First-principles data

r²SCAN on HSE06 geometries predicts that a C–C defect pair (C_N–C_B) in B1 N1 (F4̄3m) (charge +1, spin 1/2, about Cs symmetry, nucleus: C with 1 C at 1.50 Å and 3 N at 1.51 to 1.52 Å, part of the defect, 1.5 Å from the atom with the most spin) (remark: in a test radical the isotropic part was over 25% off the all-electron value) has a ¹³C isotropic hyperfine parameter a_iso of -14.3 MHz and a ¹³C anisotropic hyperfine parameter b (A∥ = a + 2b) of 0.49 MHz.
DLPNO-CCSD(T)/CBS//B3LYP-D4 plus ωB97M-V/SMD solvation predicts that the B(NH₂)(OH)–NHB(NH₂)₂ cluster model of boron nitride with its B–N bond cleaved by HF in aqueous solution (3 further explicit waters, etchant at 1 mol/L, associative path) (remark: this method missed its lab check; probably overstates the barrier, as another protonated group would leave first) has a ΔG‡ at 25 °C (maximum rise in G from the reactants or any prior minimum) of 41.6 kJ/mol and a log10 of the reaction rate per bond in 1/s from the Eyring equation at 25 °C with 1 M etchant of 5.5.
r2SCAN predicts that the C_Ni–C_Ni pair (both C atoms off-center) in nickel silicide NiSi (Pnma) (MnP type structure, 96-site supercell) (remark: not checked against measurements; may include binding to the vacancy beside C; the two sharing one site, which wasn't tried, may be lower; the interaction reaches far, so further shells and periodic images may matter) has a binding energy E_b in the most energetically favorable arrangement identified (positive values indicate attraction) of 1.269 eV.
r²SCAN with HSE06 band edges + a hydrogenic model with r²SCAN's band mass predicts that a Te dopant on a P site in ordered Ga₀.₂₅Al₀.₇₅P (P4̄3m) (an ordered alloy) (remark: this method missed its lab check) has a charge-state transition level (+/0) referenced to the VBM of 2.16 eV and a charge-state transition level (+/0) under the CBM of 0.15 eV.
HSE06 predicts that a Ti interstitial defect in 2H-MoSe₂ (remark: this charge state isn't settled) has a d_min(Ti–Se), q = +2 of 2.59 Å, a d_min(Ti–Se), q = 0 of 2.58 Å and a d_min(Ti–Se), q = -1 of 2.58 Å.
HISS predicts that N on the O site near the interface of SiO₂ on Si₃N₄ (0.3 Å into the amorphous Si3N4 from interface 2, at a site bonded to 2 Si) (remark: one site in one model; shallow levels aren't counted) has a thermodynamically stable charge state with E_F at the valence band maximum of amorphous Si₃N₄ of 1 e and a q at E_F = E_CBM of amorphous Si₃N₄ of -1 e.
DD-RSH-CAM gives a Sr dopant on a Mg site in sellaite (MgF₂) (remark: this charge state isn't settled) a d_min(Sr–F), q = +1 of 2.20 Å, an off-center displacement of Sr (charge state +1) of 0.44 Å, a d_min(Sr–F), q = 0 of 2.27 Å and an off-center displacement of Sr (charge state 0) of 0.01 Å.
r²SCAN+rVV10 predicts that a loss peak (mostly the O-H stretch of weakly hydrogen-bonded OH bonded to three La; the higher in wavenumber of 2 such) in the infrared difference spectrum (after less before, reacting groups only, field normal to the surface, 20 cm-1 line width) of the step O-H* + O-HfCl3* → (O)2HfCl2* + HCl (earlier: HfCl4 binds at O-H and loses Cl as HCl) on hydroxyl-terminated hexagonal La₂O₃(0001) with a surface OH density of 10.0 nm⁻² (1.2 nm² cell) (remark: not checked against measurements; one of several forms of this termination; the product may have lower forms) has a decrease in IR intensity per cell (single-line equivalent, matched by peak height) of 36 km/mol.
r2SCAN gives a H–La defect pair (Hᵢ–La_Zr) in monoclinic ZrO₂ (P2₁/c) (in its lowest form at each charge) (remark: not checked against measurements) a charge-state transition level (0/2-) referenced to the VBM of 3.31 eV, a linear pressure coefficient of ε(0/-2) − E_VBM of -2 meV/GPa and a rate of change with pressure of E_C − E_T for the (0/-2) level of 3 meV/GPa.
r2SCAN predicts that a metal with a share of the trapped electrons at an O vacancy (charge 0) in amorphous In-Zn-O with In:Zn = 1:3 (remark: such values missed their lab check; a learned potential made the glass; some sites may ionize in a larger cell; some sites aren't minima in HSE06; some sites include a lasting rearrangement of the glass) has a zinc-67 quadrupolar coupling magnitude C_Q averaged across 16 sites where the atom is zinc of 23.1 MHz, a ⁶⁷Zn NMR quadrupolar coupling magnitude abs(C_Q), lowest of 16 Zn sites of 10.0 MHz, an upper end of the range of ⁶⁷Zn C_Q magnitudes across 16 sites occupied by zinc of 45.5 MHz and a SD (1σ) of abs(C_Q) for ⁶⁷Zn over 16 Zn sites of 13.2 MHz.
r2SCAN gives amorphous ZrSiO₄ with one added Ir atom (charge +1, mean over cells' lowest sites) (remark: a learned potential made the glass) a QTAIM charge of Ir of 0.52 e and a total magnetization of 0.0 Bohr magnetons.
LAK on r²SCAN geometries predicts that an O atom (bonded to 4 Ga; 3.14 Å from the defect) at an O vacancy (charge 0; the missing O was bonded to 3 Ga; nearest metals Ga at 1.5 Å, Ga at 1.7 Å, Ga at 2.9 Å, Ga at 3.0 Å and Zn at 3.5 Å) in amorphous Ga-Zn-O with Ga:Zn = 5:1 (remark: such values missed their lab check; a learned potential made the glass) has a ¹⁷O QCC (C_Q) of 2.32 MHz.
r2SCAN predicts that F on O's site next to Ti on Hf's site in HfSiO4 (I41/amd) (in its lowest form at each charge) (remark: not checked against measurements) has a lowest principal elastic dipole moment at charge +1 and E_F = E_v (positive sign: defect expands the lattice) of -11.4 eV, a second-largest principal value of the elastic dipole tensor P_ij at q = +1 with the Fermi level at the valence band edge (positive sign for expansion) of -7.3 eV and a largest elastic dipole eigenvalue at charge +1, Fermi energy at the valence-band maximum (positive if the lattice expands) of -3.4 eV.
r2SCAN predicts that an O atom (bonded to 2 In and 2 Zn; 3.64 Å from the defect) at interstitial H (charge +1; as a hydroxyl; nearest metals Zn at 2.5 Å, In at 2.6 Å, In at 2.6 Å, In at 3.0 Å and Zn at 3.2 Å) in amorphous In-Zn-O with In:Zn = 5:1 (remark: not checked against measurements; a learned potential made the glass; without the cell's charged background, about 0.2 eV higher per unit of positive charge; with the core hole its sign may differ) has an initial-state ΔBE(O 1s) vs. the O mean in the defect-free film of -0.03 eV and a defect-induced initial-state shift in the O 1s binding energy of the same atom of 0.01 eV.
HSE06 on r²SCAN geometries gives a Zn atom (bonded to 4 O; 2.40 Å from the defect) at interstitial H (charge -1; as a hydroxyl; nearest metals Zn at 2.4 Å, Zn at 2.5 Å, Zn at 2.5 Å, Ga at 2.5 Å and Zn at 2.9 Å) in amorphous In-Ga-Zn-O (In:Ga:Zn = 1:1:2) (remark: such values missed their lab check; a learned potential made the glass; it may ionize in a larger cell; metals trap two of the electrons, and in HSE06 such forms are almost never as stable as charge +1) a C_Q(⁶⁷Zn) of -18.5 MHz.
HSE06 predicts that a Ru dopant on an Al site in Al7 B1 N8 (Cm) (an ordered alloy, on the 4b site with 4 N neighbours at a mean 1.90 Å, with the pure elements as reservoirs) (remark: a hybrid suits this metal reservoir poorly; not checked against measurements) has a ΔH_f (E_F = E_VBM + E_g/2) of 5.65 eV, a stable charge state q at midgap E_F of 0.00 e, a formation energy (charge +3, Fermi level at VBM) of 1.52 eV, a formation energy (charge +2, Fermi level at VBM) of 2.00 eV, a formation energy (charge +1, Fermi level at VBM) of 3.36 eV and a formation energy (charge 0, Fermi level at VBM) of 5.65 eV.
rev-vdW-DF2 gives CH₃NH* → CH₃* + NH* on the Mo/Si-terminated tetragonal MoSi₂(110) surface a stretched C-N bond length in the TS geometry (bond breaking) of 1.91 Å, a ν‡ (magnitude of the imaginary frequency, fixed slab) of 619 cm^-1, a q_Bader(ads) at the TS of -1.08 e and a zero-point energy correction to the forward activation energy of -0.13 eV.
harmonic transition-state theory on rev-vdW-DF2 predicts that the reaction of adsorbed MoOCl₃ with adsorbed Zn to give adsorbed MoOCl₂ and adsorbed ZnCl on Mo(110) pre-covered with 14.3 Zn atoms per nm² (1.12 nm² cell) (remark: this method missed its lab check on clean surfaces' barriers; a lower minimum lies just before the saddle; may be too fast, as any rise to the separated fragments isn't counted) has a log10 of the forward rate constant in s⁻¹ at 200 °C, per site at unit coverages of 13.0, a log10 of the forward rate constant in s⁻¹ at 300 °C, per site at unit coverages of 13.0 and a log10 of the forward rate constant in s⁻¹ at 400 °C, per site at unit coverages of 12.9.
LAK on r²SCAN geometries predicts that an O atom (bonded to 1 Ga and 3 Zn at 1.92 to 2.09 Å) in amorphous Ga-Zn-O with Ga:Zn = 1:1 (defect-free, quenched sample 5) (remark: such values missed their lab check; a learned potential made the glass) has a ¹⁷O QCC (C_Q) of -2.42 MHz.
G0W0@ωB97X-D3(BJ)//ωB97X-D3(BJ) gives gaseous NiF2 (name: nickel difluoride) (remark: not checked against measurements) a binding energy of occupied level 13 counted down from the HOMO, degenerate levels counted once of 35.9 eV and a binding energy of occupied level 14 counted down from the HOMO, degenerate levels counted once of 36.4 eV.
DD-PBE0 on HSE06 geometries gives a Zn–Li defect pair (Zn_Ga–Li_Ga) in beta-Ga₂O₃ (charge 0, spin 1/2, on the Ga site with 4 O at a mean 1.84 Å and the Ga site with 4 O at a mean 1.84 Å, about C1 symmetry, nucleus: Ga with 6 O at 1.96 to 2.09 Å, 3.28 Å from the atom with the most spin) a net unpaired spin inside the atomic Voronoi polyhedron of -0.002 electrons.
r²SCAN on r²SCAN+rVV10 geometries gives a surface As atom (bonded to H and 3 In; 0.3 Å below the adsorbate-free surface's top heavy atom) beside the adsorbed product of the step N2H4 → NHNH2* + H* (N2H4 dissociates at a bond to H) on clean InAs(110) slab (coverage 0.64 per nm²) (remark: the product may have lower forms) a Bader charge on As in the ground state of -0.34 e and a QTAIM charge of As in the presence of the core hole, including the hole's charge of -0.39 e.
RPBE-D3//r²SCAN+rVV10 predicts that InMe3 adsorbed on bare 4H-SiC(11-20) (coverage 0.93 per nm², intact) (remark: the same calculation in r2SCAN+rVV10 missed its lab check; partly dissociated, with a bond stretched by over 18%; at best metastable, as a reacted form is lower in r2SCAN+rVV10) has an E_ad (negative values indicate attraction to the surface) of -2.48 eV.
r²SCAN with a full core hole predicts that an O atom (neighbours Zn at 1.89 Å (which has 4 O), Zn at 1.95 Å (4 O), Zn at 1.97 Å (4 O), Zn at 2.07 Å (4 O); 3.86 Å from the defect) at an O vacancy (charge 0; the missing O was bonded to 2 In and 2 Zn; nearest metals In at 1.5 Å, Zn at 2.0 Å, In at 2.5 Å, Zn at 2.5 Å and Zn at 3.3 Å) in amorphous In-Zn oxide (In:Zn = 1:5) (1 eV broadening, energy scale calibrated to ZnO's measured peak) (remark: such values missed their lab check; a learned potential made the glass; includes a lasting rearrangement of the glass) has a leading-edge position of the O K-edge XAS at σ_abs = 0.25 Mb of 532.03 eV, a center of gravity of the O K-edge absorption from 528 to 548 eV of 538.63 eV, an energy position of peak 1 of 2 in the O K-edge X-ray absorption near-edge structure of 535.8 eV and an E_peak (O K-edge XAS, 2nd of 2 peaks) of 541.9 eV.